- amorphous InGaZnO_x (In/Ga/Zn molar ratio 1/1/2), In atom (neighbours O at 2.06, 2.07, 2.10, 2.30 and 2.34 Å; nearest metal Ga at 3.08 Å; 5.64 Å from the defect) at an O vacancy (charge +1; the missing O was bonded to 1 In and 2 Zn; nearest metals Zn at 2.0 Å, Zn at 2.3 Å, In at 2.3 Å, Ga at 3.3 Å and Ga at 3.5 Å): HSE06 on r2SCAN geometries (remark: a learned potential made the glass; it may ionize in a larger cell; this form is never the stable one in HSE06) net s spin on the atom (in its PAW sphere) 0.004 electrons, net p spin on the atom (in its PAW sphere) 0.001 electrons, net d spin on the atom (in its PAW sphere) 0.000 electrons
- amorphous InGaZnO_x (In/Ga/Zn molar ratio 5/1/6), H atom (neighbours Zn at 1.67 Å (which has 3 O), Zn at 1.73 Å (4 O); nearest O at 2.38 and 2.52 Å) with the most spin in its sphere at interstitial H (charge 0; as H on metal; nearest metals Zn at 1.7 Å, Zn at 1.7 Å, In at 3.0 Å, Ga at 3.3 Å and Zn at 3.7 Å): DFT (r2SCAN) (remark: a learned potential made the glass; the structure isn't a minimum in HSE06; this form is never the stable one in HSE06) net s spin on the atom (in its PAW sphere) 0.138 electrons
- amorphous InGaZnO_x (In/Ga/Zn molar ratio 4/1/1), In atom (neighbours O at 2.10, 2.12, 2.12, 2.26 and 2.32 Å; nearest metal In at 3.17 Å; 2.23 Å from the defect) with the most spin in its sphere at an O vacancy (charge +1; the missing O was bonded to 4 In; nearest metals In at 2.2 Å, In at 2.2 Å, In at 2.3 Å, In at 2.7 Å and In at 3.8 Å): LAK on r2SCAN geometries (remark: a learned potential made the glass; it may ionize in a larger cell; this form is never the stable one in HSE06) net s spin on the atom (in its PAW sphere) 0.055 electrons, net p spin on the atom (in its PAW sphere) 0.034 electrons, net d spin on the atom (in its PAW sphere) 0.006 electrons
- amorphous InGaZnO₄ generated with a cooling rate of 270 K/ps, O atom (neighbours Zn at 1.88 Å (which has 4 O), Zn at 1.99 Å (5 O), In at 2.09 Å (6 O), In at 2.21 Å (6 O); 2.34 Å from the defect) at interstitial H (charge 0; as H on metal; nearest metals Zn at 1.8 Å, Ga at 2.0 Å, Zn at 2.7 Å, In at 3.1 Å and Ga at 3.1 Å): DFT (r2SCAN) (remark: a learned potential made the glass; the structure isn't a minimum in HSE06; this form is never the stable one in HSE06) net s spin on the atom (in its PAW sphere) 0.004 electrons, net p spin on the atom (in its PAW sphere) 0.092 electrons
- amorphous In-Ga-Zn oxide (In:Ga:Zn = 5:1:3), O atom (neighbours Ga at 1.86 Å (which has 4 O), Zn at 1.97 Å (4 O), In at 2.19 Å (5 O), In at 2.35 Å (6 O); 3.06 Å from the defect) at an O vacancy holding one H (charge 0; as H on metal; the missing O was bonded to 2 In, 1 Ga and 1 Zn; nearest metals In at 2.0 Å, In at 2.0 Å, In at 2.6 Å, In at 3.3 Å and Ga at 3.5 Å): DFT (r2SCAN) (remark: a learned potential made the glass; the structure isn't a minimum in HSE06; it may ionize in a larger cell; this form is never the stable one in HSE06) net s spin on the atom (in its PAW sphere) 0.005 electrons, net p spin on the atom (in its PAW sphere) 0.039 electrons
- amorphous InGaZnO_x (In/Ga/Zn molar ratio 1/3/2), H atom (neighbours Zn at 1.80 Å (which has 3 O); nearest O at 2.08 and 2.75 Å) with the most spin in its sphere at an O vacancy holding two H (charge +1; as two H on metals; the missing O was bonded to 1 In, 1 Ga and 2 Zn; nearest metals Ga at 1.7 Å, Zn at 1.9 Å, Zn at 2.3 Å, In at 2.8 Å and Zn at 3.5 Å): DFT (r2SCAN) (remark: a learned potential made the glass; this form is never the stable one in HSE06) net s spin on the atom (in its PAW sphere) 0.285 electrons
- amorphous InGaZnO_x (In/Ga/Zn molar ratio 1/4/1), O atom (neighbours Ga at 1.87 Å (which has 4 O), Ga at 1.87 Å (4 O), Ga at 2.00 Å (4 O); 4.96 Å from the defect) at an O vacancy holding one H (charge 0; as H on metal; the missing O was bonded to 1 In, 2 Ga and 1 Zn; nearest metals Ga at 1.8 Å, Zn at 2.1 Å, In at 2.3 Å, Ga at 2.5 Å and Ga at 3.5 Å): LAK on r2SCAN geometries (remark: a learned potential made the glass; it may ionize in a larger cell; this form is never the stable one in HSE06) net s spin on the atom (in its PAW sphere) 0.014 electrons, net p spin on the atom (in its PAW sphere) 0.037 electrons
- amorphous In-Ga-Zn oxide (In:Ga:Zn = 2:1:2), O atom (neighbours Ga at 1.87 Å (which has 4 O), Zn at 1.99 Å (4 O), In at 2.16 Å (6 O); 2.61 Å from the defect) at interstitial H (charge 0; as H on metal; nearest metals Zn at 1.7 Å, Zn at 2.8 Å, Ga at 2.9 Å, In at 3.2 Å and In at 3.3 Å): HSE06 on r2SCAN geometries (remark: a learned potential made the glass; the structure isn't a minimum in HSE06; this form is never the stable one in HSE06) net s spin on the atom (in its PAW sphere) 0.004 electrons, net p spin on the atom (in its PAW sphere) 0.070 electrons
- amorphous InGaZnO_x (In/Ga/Zn molar ratio 2/3/1), In atom (neighbours O at 2.10, 2.17, 2.23 and 2.36 Å; H at 1.80 Å; nearest metal Ga at 3.17 Å; 1.8 Å from the defect) at an O vacancy holding one H (charge 0; as H on metal; the missing O was bonded to 1 In, 1 Ga and 1 Zn; nearest metals In at 1.9 Å, Zn at 2.1 Å, Ga at 2.3 Å, In at 3.3 Å and In at 3.4 Å): DFT (r2SCAN) (remark: a learned potential made the glass; it may ionize in a larger cell; this form is never the stable one in HSE06) net s spin on the atom (in its PAW sphere) -0.011 electrons, net p spin on the atom (in its PAW sphere) 0.002 electrons, net d spin on the atom (in its PAW sphere) 0.011 electrons
- amorphous Ga-Zn oxide (Ga:Zn = 1:2), Zn atom (neighbours O at 1.91, 1.96, 1.99 and 2.03 Å; nearest metal Zn at 2.94 Å; 4.34 Å from the defect) at an O vacancy (charge +1; the missing O was bonded to 1 Ga and 3 Zn; nearest metals Ga at 2.0 Å, Zn at 2.2 Å, Zn at 2.3 Å, Zn at 2.7 Å and Zn at 3.3 Å): DFT (r2SCAN) (remark: a learned potential made the glass; this form is never the stable one in HSE06) net s spin on the atom (in its PAW sphere) 0.003 electrons, net p spin on the atom (in its PAW sphere) 0.002 electrons, net d spin on the atom (in its PAW sphere) 0.002 electrons
- amorphous InGaZnO_x (In/Ga/Zn molar ratio 1/2/1), Ga atom (neighbours O at 1.80, 1.85 and 1.86 Å; nearest metal Zn at 2.81 Å; 1.59 Å from the defect) with the most spin in its sphere at an O vacancy holding one H (charge 0; as H on metal; the missing O was bonded to 2 Ga and 1 Zn; nearest metals Ga at 1.6 Å, Zn at 2.1 Å, Ga at 2.3 Å, Ga at 3.1 Å and Zn at 3.1 Å): LAK on r2SCAN geometries (remark: a learned potential made the glass; this form is never the stable one in HSE06) net s spin on the atom (in its PAW sphere) 0.079 electrons, net p spin on the atom (in its PAW sphere) 0.107 electrons, net d spin on the atom (in its PAW sphere) 0.011 electrons
- amorphous In-Ga-Zn oxide (In:Ga:Zn = 1:3:6), O atom (neighbours Ga at 1.83 Å (which has 4 O), Zn at 1.93 Å (4 O), Zn at 2.01 Å (5 O), Ga at 2.28 Å (5 O); 2.53 Å from the defect) at interstitial H (charge 0; as H on metal; nearest metals Zn at 1.8 Å, Zn at 1.8 Å, Ga at 2.9 Å, Ga at 2.9 Å and Zn at 3.2 Å): DFT (r2SCAN) (remark: a learned potential made the glass; the structure isn't a minimum in HSE06; this form is never the stable one in HSE06) net s spin on the atom (in its PAW sphere) 0.003 electrons, net p spin on the atom (in its PAW sphere) 0.078 electrons
- Ga₂O₃ (amorphous), Ga atom (neighbours O at 1.90, 1.93, 1.94, 1.94, 2.05 and 2.16 Å; nearest metal Ga at 2.99 Å; 4.32 Å from the defect) at an O vacancy (charge +1; the missing O was bonded to 3 Ga; nearest metals Ga at 1.9 Å, Ga at 2.3 Å, Ga at 2.9 Å, Ga at 3.2 Å and Ga at 3.5 Å): LAK on r2SCAN geometries (remark: a learned potential made the glass; this form is never the stable one in HSE06) net s spin on the atom (in its PAW sphere) 0.001 electrons, net p spin on the atom (in its PAW sphere) -0.001 electrons, net d spin on the atom (in its PAW sphere) 0.001 electrons
- Ga-Zn-O in the amorphous phase (Ga:Zn at. ratio 5:1), Ga atom (neighbours O at 1.81, 1.84, 1.85 and 1.86 Å; nearest metal Ga at 2.82 Å; 2.36 Å from the defect) at an O vacancy holding two H (charge +1; as two H on metals; the missing O was bonded to 2 Ga and 2 Zn; nearest metals Ga at 2.0 Å, Zn at 2.0 Å, Zn at 2.3 Å, Ga at 2.4 Å and Ga at 3.3 Å): DFT (r2SCAN) (remark: a learned potential made the glass; this form is never the stable one in HSE06) net s spin on the atom (in its PAW sphere) -0.001 electrons, net p spin on the atom (in its PAW sphere) -0.001 electrons, net d spin on the atom (in its PAW sphere) 0.002 electrons
- Ga-Zn-O in the amorphous phase (Ga:Zn at. ratio 1:1), O atom (neighbours Ga at 1.82 Å (which has 3 O), Zn at 1.88 Å (4 O), Zn at 1.93 Å (4 O); 3.35 Å from the defect) at an O vacancy (charge +1; the missing O was bonded to 2 Ga and 1 Zn; nearest metals Ga at 1.8 Å, Zn at 2.1 Å, Ga at 2.6 Å, Zn at 3.2 Å and Ga at 3.5 Å): HSE06 on r2SCAN geometries (remark: a learned potential made the glass; this form is never the stable one in HSE06) net s spin on the atom (in its PAW sphere) 0.006 electrons, net p spin on the atom (in its PAW sphere) 0.055 electrons
- In-Ga-O in the amorphous phase (In:Ga at. ratio 1:1), O atom (neighbours Ga at 1.85 Å (which has 4 O), Ga at 1.89 Å (4 O), In at 2.06 Å (4 O); 2.78 Å from the defect) at an O vacancy (charge +1; the missing O was bonded to 2 In and 1 Ga; nearest metals Ga at 2.0 Å, In at 2.1 Å, In at 2.2 Å, Ga at 3.7 Å and In at 3.7 Å): HSE06 on r2SCAN geometries (remark: a learned potential made the glass; this form is never the stable one in HSE06) net s spin on the atom (in its PAW sphere) 0.007 electrons, net p spin on the atom (in its PAW sphere) 0.036 electrons